DFT results

Within r2SCAN ΔSCF on r2SCAN+rVV10 geometries, a surface O atom (bonded to Si, and to Si of the adsorbate; 0.4 Å below the adsorbate-free surface's top heavy atom) beside the adsorbed product of the step O-H* + Si2H6 → O-SiH3* + SiH4 on amorphous SiO2 with 4.1 OH per nm² (coverage 0.69 per nm²) (remark: its lab check passed, but had no case like this; one small patch, and a learned potential made the glass; the surface is metastable, as it has a lower form; the product may have lower forms) is found to have a core-level O 1s binding energy (from the vacuum level of the adsorbate-free surface, calibrated to one measured line) of 538.08 eV, a core-level O 1s binding-energy shift (relative to the substrate's own line) of -0.13 eV, an initial-state part of the O 1s shift (relative to the substrate's own line) of -0.29 eV and a final-state (screening) part of the O 1s shift (relative to the substrate's own line) of 0.16 eV. A surface O atom (bonded to 3 Ru, and to Mo of the adsorbate; 0.1 Å above the adsorbate-free surface's top heavy atom) beside intact adsorbed Mo(NMe2)4 on Ru(0001), with a quarter layer of O in hcp hollows (2×2) (coverage 0.99 per nm²) was studied in r2SCAN ΔSCF on r2SCAN+rVV10 geometries (remark: its lab check passed, but had no case like this; partly dissociated, with a bond stretched by over 18%), where its core-level O 1s binding energy (from the Fermi level, calibrated to one measured line) equals 530.55 eV. Within LAK ΔSCF on r2SCAN geometries, an added O atom (bonded to 2 Ti at 1.94 to 2.03 Å and 1 Hf at 1.99 Å; 1.7 Å into the monoclinic HfO2(010) from the electrode's outer plane) at interstitial O (1.7 Å into the monoclinic HfO2(010) from the electrode's outer plane) in a stack of TiN(001)/m-HfO2(010)/TiN(001) (+3.7 O/nm²) (remark: atoms' shifts narrowly missed their lab check; one small model of the interface; includes a wider rearrangement of the stack; the oxide's binding energies are probably too high) is found to have a core-level O 1s binding energy (from the Fermi level, calibrated to one measured line) of 529.99 eV. An O atom (bonded to H and C, and to Ti of the surface; donating an H bond to O) of intact adsorbed acetylacetone (enol) on clean TiN(100) surface (adsorbed at a surface density of 0.86 × 10¹⁴ per cm²) was studied in r2SCAN ΔSCF on r2SCAN+rVV10 geometries (remark: its lab check passed, but had no case like this), where its core-level O 1s binding energy (from the Fermi level, calibrated to one measured line) equals 532.77 eV. An O atom (bonded to C; one of 2 alike) of intact adsorbed CoCp(CO)2 on clean NiAl(110) surface (adsorbed at a surface density of 1.08 × 10¹⁴ per cm²) was studied in PBEsol ΔSCF on r2SCAN+rVV10 geometries (remark: its lab check passed, but had no case like this), where its core-level O 1s binding energy (from the Fermi level, calibrated to one measured line) equals 531.38 eV. A surface O atom (bonded to H and 2 Al; donating an H bond to O; 2.5 Å below the adsorbate-free surface's top heavy atom) beside intact adsorbed pyrrole on amorphous Al2O3 with 7.2 OH per nm² (coverage 0.90 per nm²) was studied in PBEsol ΔSCF on r2SCAN+rVV10 geometries (remark: one small patch, and a learned potential made the glass; the surface is metastable, as it has a lower form; a bond of the surface opens), where its core-level O 1s binding energy (from the vacuum level of the adsorbate-free surface, calibrated to one measured line) equals 537.64 eV and its core-level O 1s binding-energy shift (relative to the substrate's own line) equals 1.60 eV. A surface O atom (bonded to 3 Mo, and to B of the adsorbate; 0.2 Å above the adsorbate-free surface's top heavy atom; one of 2 alike) beside reacted B2H6 (split into B2H5 (on Mo and O) and H (on Mo)) on Mo(110), with half a layer of O in threefold hollows (2×1) (coverage 0.89 per nm²) was studied in r2SCAN ΔSCF on r2SCAN+rVV10 geometries (remark: its lab check passed, but had no case like this; other products may be lower), where its core-level O 1s binding energy (from the Fermi level, calibrated to one measured line) equals 531.42 eV. A surface O atom (bonded to H and Ga; accepting 2 H bonds from O; 0.6 Å below the surface's top heavy atom; one of 2 alike) of (010) β-Ga2O3 hydroxylated to 5.8 bridging and 5.8 terminal OH/nm² was studied in PBEsol ΔSCF on r2SCAN+rVV10 geometries (remark: its lab check passed, but had no case like this), where its core-level O 1s binding energy (from the vacuum level, calibrated to one measured line) equals 536.91 eV and its core-level O 1s binding-energy shift (relative to the substrate's own line) equals 1.14 eV. An O atom (bonded to O; one of 2 alike) of gaseous ozone (O3) (isolated gas-phase molecule) was studied in PBEsol ΔSCF on r2SCAN+rVV10 geometries, where its core-level O 1s binding energy (from the vacuum level, calibrated to one measured line) equals 541.77 eV and its core-level O 1s binding-energy shift (relative to O bonded to 2 H in gaseous H2O) equals 1.87 eV. Within HSE06 ΔSCF on r2SCAN+rVV10 geometries, a surface O atom (bonded to Ga, Zn and In, and to Hf of the adsorbate; 1.7 Å below the adsorbate-free surface's top heavy atom) beside intact adsorbed HfCl4 on bare non-crystalline InGaZnO4 (adsorbed at a surface density of 0.86 × 10¹⁴ per cm²) (remark: its lab check passed, but had no case like this; one small patch, and a learned potential made the glass) is found to have a core-level O 1s binding energy (from the vacuum level of the adsorbate-free surface, calibrated to one measured line) of 536.51 eV and a core-level O 1s binding-energy shift (relative to the substrate's own line) of 0.47 eV. Within r2SCAN ΔSCF on r2SCAN+rVV10 geometries, an O atom (in ClMoO2; bonded to Mo, and to Hf of the surface; one of 2 alike) of the adsorbed product of the step O-H* + MoO2Cl2 → O-MoO2Cl* + HCl on (-111)-oriented monoclinic HfO2 after surface hydroxylation (2.3 × 10¹⁴ terminal and 2.3 × 10¹⁴ bridging OH groups/cm²) (adsorbed at a surface density of 0.76 × 10¹⁴ per cm²) (remark: its lab check passed, but had no case like this; the product may have lower forms) is found to have a core-level O 1s binding energy (from the vacuum level of the adsorbate-free surface, calibrated to one measured line) of 535.97 eV, a core-level O 1s binding-energy shift (relative to the substrate's own line) of 0.77 eV, an initial-state part of the O 1s shift (relative to the substrate's own line) of 1.01 eV and a final-state (screening) part of the O 1s shift (relative to the substrate's own line) of -0.24 eV. Within PBEsol ΔSCF on r2SCAN+rVV10 geometries, a surface O atom (bonded to 3 Mg, and to Mg of the adsorbate; level with the adsorbate-free surface's top heavy atom) beside the adsorbed product of the step O-H* + MgCp2 → O-Mg(C5H5)* + CpH on (111) facet of MgO, hydroxylated to 13.1 bridging OH per nm² (adsorbed at a surface density of 1.09 × 10¹⁴ per cm²) (remark: its lab check passed, but had no case like this; the product may have lower forms) is found to have a core-level O 1s binding energy (from the vacuum level of the adsorbate-free surface, calibrated to one measured line) of 531.42 eV and a core-level O 1s binding-energy shift (relative to the substrate's own line) of -0.95 eV.